First-principles data

TiMo2S3Se3 (space group Cm), sheet, 1 layer by r2SCAN+D3(BJ) -> enthalpy of formation -0.91 eV/atom
Ga3Al2AsP3Sb (space group C2) by HSE06 -> enthalpy of formation -0.47 eV/atom
Zr4PtGa (space group P4/mcc) by r2SCAN-L (remark: doubtful: it includes the strain energy of another functional's geometry) -> enthalpy of formation -0.61 eV/atom
VZn3Ga3 (space group R-3m) by GAM -> enthalpy of formation -0.12 eV/atom
Fe4Co8InGa3 (space group Pm-3m) by LDA (remark: doubtful: it includes the strain energy of another functional's geometry) -> enthalpy of formation -0.13 eV/atom
Fe3CoPtNi3 (space group Fmmm) by MACE-MPA-0 (machine-learned potential) -> enthalpy of formation -0.08 eV/atom
SnNi2Se2S (space group C2/m) by r2SCAN -> enthalpy of formation -0.35 eV/atom
Al3GaGe2O10 (space group Pnn2) by OFR2 (remark: doubtful: it includes the strain energy of another functional's geometry) -> enthalpy of formation -2.37 eV/atom
Rb2RhCo2S4 (space group Fmmm) by r2SCAN+rVV10 (remark: doubtful: it includes the strain energy of another functional's geometry) -> enthalpy of formation -0.89 eV/atom
La8GeSe4S3 (space group R-3m) by HSE06 -> enthalpy of formation -2.15 eV/atom
MgPb2I6 (space group C2/m) by rVV10 -> enthalpy of formation -1.11 eV/atom
Mo2CrRuN4 (space group P-3m1) by PBEsol -> enthalpy of formation -0.35 eV/atom
HfTaC2 (space group P4/nmm) by MACE-MPA-0 (machine-learned potential) -> enthalpy of formation -0.86 eV/atom
Sc4IrCo2 (space group R-3m) by HSE06 (remark: doubtful: it includes the strain energy of another functional's geometry) -> enthalpy of formation -0.37 eV/atom
RhSn4 (space group P4/nbm) by PET-OMat-S (machine-learned potential) -> enthalpy of formation -0.26 eV/atom
Ca2Ni2Ga3 (space group C2/m) by PBEsol -> enthalpy of formation -0.49 eV/atom